First-principles data

AlBAs2 [Pmn21] by PET-OMat-S (machine-learned potential) -> energy of formation -0.06 eV/atom
tetragonal CuAgCdSnS4 [I-4] by DFT-PBEsol -> energy of formation -0.40 eV/atom
orthorhombic Al2BiSbO8 [Immm] by TPSS (remark: doubtful: it includes the strain energy of another functional's geometry) -> energy of formation -1.94 eV/atom
chalcopyrite copper aluminum selenide [I-42d] by r2SCAN+D3(BJ) (remark: doubtful: it includes the strain energy of another functional's geometry) -> energy of formation -0.73 eV/atom